DFT results

Calculations on K replacing Si in sinoite (Si2ON2) with r²SCAN with HSE06 band edges (remark: the host's gap may be too narrow; the carriers probably lie mostly on the host's atoms) yield a (2+/1+) charge transition level above the VBM of 1.08 eV, a (2+/1+) charge transition level below the CBM of 5.53 eV, a (1+/1−) charge transition level above the VBM of 1.57 eV, a (1+/1−) charge transition level below the CBM of 5.05 eV, a (1−/2−) charge transition level above the VBM of 2.74 eV and a (1−/2−) charge transition level below the CBM of 3.87 eV.
Calculations on Bi adatom on freestanding monolayer 1T-PtS2 with hybrid DFT (HSE06) (remark: such values missed their lab check) yield a (0/1−) charge transition level above the VBM of 1.85 eV, a (0/1−) charge transition level below the CBM of 0.84 eV and a position of the 0/-1 defect transition level relative to E_vac of -5.17 eV.
Calculations on Se on O's site in ZrO2 (Pca21) (on the 4a site with 3 Zr + 1 O neighbours at a mean 2.23 Å) with r²SCAN with HSE06 band edges (remark: the host's gap may be too narrow; the carriers probably lie mostly on the host's atoms) yield a (2+/0) charge transition level above the VBM of 2.04 eV and a (2+/0) charge transition level below the CBM of 3.46 eV.
With r²SCAN with HSE06 band edges, we obtain for H in an interstitial position in C1 N4 Si2 (Aea2) (remark: a lower state may be missing; the host's gap may be too narrow) a (1+/1−) charge transition level above the VBM of 2.78 eV and a (1+/1−) charge transition level below the CBM of 3.00 eV.
With G0W0 from r²SCAN + r²SCAN relaxation energies, we obtain for Y replacing C in 4H-SiC (substitutional site 2a, coordination number 4 with Si ligands, mean bond length at the site 1.89 Å) (remark: less sure for a partly filled d or f shell; the host's gap may be too narrow; not converged with the cell's size; not checked against measurements) a (2+/1+) charge transition level above the VBM of 2.15 eV.
Calculations on Nb_Mo with adjacent adsorbed H in monolayer 2H-MoSe2 without substrate with r²SCAN+rVV10 (remark: the same atoms are lower as another defect; such values missed their lab check) yield a (0/1−) charge transition level above the VBM of 1.70 eV, a (0/1−) charge transition level below the CBM of -0.13 eV and a position of the 0/-1 defect transition level relative to E_vac of -3.88 eV.
With G0W0 from r²SCAN + r²SCAN relaxation energies, we obtain for Ti in an interstitial position in polar orthorhombic HfO2 (Pca21) (remark: a lower state may be missing; less sure for a partly filled d or f shell; an unsure finite-size correction; the host's gap may be too narrow; not converged with the cell's size; not checked against measurements) a (4+/3+) charge transition level above the VBM of 2.77 eV.
With DFT (r2SCAN), we obtain for Ge replacing N in Al1 N1 (spin-polarized, total moment 3 μB at charge state +2 and 2 μB at charge state +1) (remark: this method missed its lab check) a (2+/1+) charge transition level above the VBM of 1.22 eV and a (2+/1+) charge transition level below the CBM of 3.68 eV.
Calculations on a complex of the vacancy and a substitutional Zn dopant in Si (spin-polarized, total moment 0 μB at charge state 0 and 1 μB at charge state -1) with HISS (remark: it has rearranged away from the named sites; this method missed its lab check) yield a (0/1−) charge transition level above the VBM of 0.58 eV and a (0/1−) charge transition level below the CBM of 0.84 eV.
Calculations on S substitutional at the O site of freestanding single-layer SnO with rev-vdW-DF2 (remark: an unsure charge correction; such values missed their lab check) yield a (1−/2−) charge transition level above the VBM of 3.15 eV, a (1−/2−) charge transition level below the CBM of -0.10 eV and a position of the -1/-2 defect transition level relative to E_vac of -2.44 eV.
Calculations on Se replacing N in β-Si3N4 (P63/m) (N sublattice position coordinated by 3 Si atoms, mean separation 1.73 Å, total spin magnetization 1 μB (charge state +2), 0 μB (charge state +1), metastable state of the +1 defect) with hybrid DFT (HSE06) yield a (2+/1+) charge transition level above the VBM of 0.34 eV and a (2+/1+) charge transition level below the CBM of 5.43 eV.
With hybrid DFT (HSE06), we obtain for Be replacing Al in zinc-blende AlP (remark: may be too deep; not checked against measurements) a (0/1−) charge transition level above the VBM of 0.20 eV and a (0/1−) charge transition level below the CBM of 2.08 eV.
With G0W0 from r²SCAN + r²SCAN+rVV10 relaxation energies, we obtain for N in an interstitial position in 3R-MoS2 (R3m) (remark: a lower state may be missing; not converged with the cell's size; not checked against measurements) a (0/1−) charge transition level above the VBM of 0.66 eV.
With DD-r²SCAN, we obtain for a complex of W replacing Hf and F replacing O in Hf1 O4 Zr1 (Pc) (ordered alloy, ground-state structure in each charge state) (remark: not checked against measurements) a (0/1−) charge transition level above the VBM of 5.23 eV, a pressure derivative of the (0/-1) level position above the valence-band maximum of 10 meV/GPa and a pressure coefficient of the (0/-1) transition level relative to the conduction band, as depth below the CBM of 3 meV/GPa.
Calculations on Pd adatom on freestanding monolayer 1T-SnS2 with hybrid DFT (HSE06) (remark: such values missed their lab check) yield a (2+/1+) charge transition level above the VBM of 0.38 eV, a (2+/1+) charge transition level below the CBM of 2.15 eV, a position of the +2/+1 defect transition level relative to E_vac of -7.07 eV, a (1+/0) charge transition level above the VBM of 0.91 eV, a (1+/0) charge transition level below the CBM of 1.62 eV and a position of the +1/0 defect transition level relative to E_vac of -6.54 eV.
With DFT (r2SCAN), we obtain for Sb replacing N in Ga1 N1 (most stable geometry for each charge state) (remark: the spin is unsure; not checked against measurements) a (2+/1+) charge transition level above the VBM of 0.18 eV, a pressure derivative of the (+2/+1) level position above the valence-band maximum of -1 meV/GPa and a pressure coefficient of the (+2/+1) transition level relative to the conduction band, as depth below the CBM of 36 meV/GPa.
Calculations on indium interstitial in amorphous Si4O5N2 (averaged over the lowest-energy site in each cell) with PBEsol on r²SCAN geometries (remark: not checked against measurements; a learned potential made the glass; inside a band) yield a (3+/2+) charge transition level above the VBM of -0.74 eV and a (2+/1+) charge transition level above the VBM of -0.23 eV.
With HISS, we obtain for Ga on Zn's site next to a vacancy of O in InGaZnO4 (P2/m) (with its cations ordered, on the O site with 3 In + 1 Zn neighbours at a mean 2.12 Å, net spin 0 μB at charge +3 and 1 μB at charge +2) (remark: one charge is never the lowest (negative U); the pair isn't bound at some charges; this method missed its lab check) a (3+/2+) charge transition level above the VBM of 3.15 eV and a (3+/2+) charge transition level below the CBM of 0.90 eV.
Calculations on the N_O defect in a-In-Ga-O (In/Ga = 1/5) (Ga–O bond distances of 1.87, 1.91 and 1.92 Å at this oxygen site before the defect is introduced) with hybrid DFT (HSE06) (remark: a learned potential made the glass; not checked against measurements, and a related check on crystals missed; one site in one model) yield a (1+/1−) charge transition level above the VBM of 2.47 eV.
Calculations on Mo replacing Si in Hf1 O4 Si1 (I41/amd) with DD-RSH-CAM (remark: less sure for a partly filled d or f shell) yield a (1−/3−) charge transition level above the VBM of 7.67 eV and a (1−/3−) charge transition level below the CBM of 1.19 eV.
Calculations on a complex of Li in an interstitial position and Cu replacing Zn in O1 Zn1 (most stable geometry for each charge state) with DD-r²SCAN (remark: not checked against measurements) yield a (1+/0) charge transition level above the VBM of 2.30 eV, a pressure derivative of the (+1/0) level position above the valence-band maximum of 17 meV/GPa and a pressure coefficient of the (+1/0) transition level relative to the conduction band, as depth below the CBM of -2 meV/GPa.
With r²SCAN+rVV10 on r²SCAN geometries, we obtain for an added Li atom in a-SiCN:H (H content 39 at.%) (averaged over the lowest-energy site in each cell) (remark: not checked against measurements; the glass is a bond-switching model; charge or spin leaves the guest in some cells) a (1+/0) charge transition level above the VBM of 2.72 eV.
With r²SCAN+rVV10, we obtain for C substituting for Te in free-standing monolayer 2H-MoTe2 (remark: such values missed their lab check) a (0/1−) charge transition level above the VBM of 0.96 eV, a (0/1−) charge transition level below the CBM of 0.22 eV, a position of the 0/-1 defect transition level relative to E_vac of -4.12 eV, a (1−/2−) charge transition level above the VBM of 1.61 eV, a (1−/2−) charge transition level below the CBM of -0.43 eV and a position of the -1/-2 defect transition level relative to E_vac of -3.47 eV.
With r²SCAN+rVV10, we obtain for In substitutional at the Bi site of freestanding single-layer BiOCl (remark: the carrier is lower when delocalised; such values missed their lab check) a (2+/0) charge transition level above the VBM of -0.29 eV, a (2+/0) charge transition level below the CBM of 3.49 eV and a position of the +2/0 defect transition level relative to E_vac of -8.00 eV.